formula	symmetry	system	functional	remark	electron work function [eV]
Sc2TeS	P63/mmc	(11-20) surface, 7.6 Å film	HISS	-	3.34
AlV3(010) surface	Cmmm	slab thickness = 4.2 Å	hybrid DFT (HSE06)	-	4.80
Pd8SbTe2	C2/m	(100) surface, 7.1 Å film	DFT (PBEsol)	-	4.55
Ir2Mo(001) surface	I41/amd	slab thickness = 17.3 Å	DFT (PBEsol)	-	5.09
ZnYMgCa	-	(110) thin film, thickness ≈ 10 Å, Li substituted for the outermost Ca	DFT (PBEsol)	-	3.34
Mn3VTe8	-	two-dimensional structure	BEEF-vdW	-	4.98
ScInAl	P-6m2	(11-20) surface, 13.9 Å film	N12-SX	-	4.12
SnTaS4	C2/m	two-dimensional structure, layer count 3	rev-vdW-DF2	doubtful	5.98
Y2C	-	(11-20) thin film, thickness ≈ 7 Å, Sc substituted for the outermost Y	DFT (PBEsol)	-	2.87
SrAgZnSi2	I-4m2	(100) surface, 4.3 Å film	DFT (r2SCAN)	-	3.44
Pt2GaSi	P21/m	(001) surface, 12.5 Å film	DFT (PBEsol)	-	4.12
NiAu8	I4/mmm	(001) surface, 8.0 Å film	mBEEF	-	5.18
LaZrNbN3	P21/m	(100) surface, 11.2 Å film	DFT (PBEsol)	-	3.03
Ti2FeIr	P4/mmm	(110) surface, 8.4 Å film	DFT (r2SCAN)	doubtful	4.41
Y3Cu2Zn4	C2/m	(001) surface, 7.6 Å film	HSE12s	-	3.63
Zn2HfSc(110) surface	Fm-3m	slab thickness = 9.3 Å	hybrid DFT (HSE06)	-	4.05
Cr2W3V3(010) surface	Immm	slab thickness = 4.3 Å	GAM	-	4.54
ZrPdAg	P63/mmc	(11-20) surface, 9.4 Å film	DFT (PBEsol)	-	4.14
AgPt2Mg4(0001) surface	R-3m	slab thickness = 14.2 Å	DFT (LDA)	-	2.98
Zr2SeTe3	Pm	two-dimensional structure, 1-layer slab	HSE06+D3(BJ)	-	4.95
W3RuIr2	P4/mmm	(101) surface, 10.7 Å film	DFT (PBEsol)	-	4.66
CoZrSi(100) surface	P4/nmm	slab thickness = 5.6 Å	DFT (PBEsol)	-	4.09
BiZr(001) surface	P4/nmm	slab thickness = 12.6 Å	DFT (LDA)	-	4.61
Ti4Zr(001) surface	I4/m	slab thickness = 8.3 Å	optB88-vdW	-	3.36